crystal  symmetry  case  functional  remark  result
Ti2CuPd5  I4/mmm  -3.6% biaxial strain in the (001) plane  hybrid DFT (HSE06)  -  average DOS within approximately ±0.2 eV of the Fermi level 0.272 states/eV per atom; spin polarization near the Fermi level 77.74 %; maximum site-projected spin moment 0.648 μ_B; E_strain 29.29 meV/atom; ⟨σ∥⟩ (tension positive) -9.711 GPa
AuGeTaO5  C2/c  -  DFT-PBEsol  without LO-TO splitting  ω_max(Γ) 907 cm⁻¹
AlBN₂  Pmn2₁, no. 31  -  hybrid DFT (HSE06)  -  calculated bandgap energy 5.7 eV
In₂AsSb  P3m1, no. 156  -  PET-OMAD-S (machine-learned potential)  -  Hill-averaged shear modulus GH 19.94 GPa; isotropic Young's modulus in the Voigt–Reuss–Hill (VRH) scheme 52.14 GPa; single-crystal elastic constant C11 71.30 GPa; single-crystal elastic constant C12 34.51 GPa; single-crystal elastic constant C13 26.82 GPa; single-crystal elastic constant C33 87.65 GPa
Mo₃S₂SeTe₃  Cm, no. 8  under 6 GPa pressure  optB88-vdW  -  atomic volume 21 Å³/atom
Sc₂RuP  Amm2, no. 38  -  DFT-PBEsol  -  calculated bandgap energy 0.0 eV
Cd₂Hg₂STe₃  Pmm2, no. 25  -  DFT (r2SCAN)  doubtful: the gap is so narrow that the bands may be inverted  orientationally averaged effective hole mass (harmonic average) 0.067 m0
WMoIrAl  Pmmm  -  DFT (LDA)  -  atomic volume 14 Å³/atom
Ag4Ta2AsPO12  P1  -  SevenNet-l3i5 (machine-learned potential)  -  bulk modulus K 55 GPa
MgCd₂ZnS₄  R3m, no. 160  -  DFT-PBEsol  -  atomic volume 23 Å³/atom
Ti2Sn2O7  C2/m  -  AM05  -  average electron effective mass 0.19 m0
ZnZr3  P63/mmc  on the lattice of MgZr3  DFT-PBEsol  doubtful  phonon-limited basal-plane resistivity at 300 K 146.9 micro-ohm cm; e-ph resistivity at 300 K (I ∥ c) 162.8 micro-ohm cm; electron-phonon mass enhancement parameter λ 1.283; electronic mean free path ℓ at 300 K 0.906 nm
KNa₂Au₃P₂  R3̄m, no. 166  -  hybrid DFT (HSE06)  -  unit-cell edge length a 5.929 Å; unit-cell parameter c 18.78 Å; theoretical density 6.428 g cm⁻³; mean nearest-neighbour distance 2.673 Å; distance from potassium to the closest atom in its first coordination shell 3.568 Å; maximum first-shell K–neighbour separation r_max 3.719 Å
HfTi₂Pt₄P₄  I4̄2m, no. 121  -  DFT-PBEsol  -  calculated bandgap energy 0.7 eV
BaLa2SnO6  R3  -  MACE-MPA-0 (machine-learned potential)  -  lowest zone-center optical phonon frequency (negative if imaginary) 75.09 cm⁻¹
HgCd₄SeTe₄  R3m, no. 160  biaxial ε∥ = +1.5%, (0001) plane  r²SCAN+rVV10+SOC  doubtful: the gap is so narrow that the bands may be crossed or inverted  calculated direct band gap 0.147 eV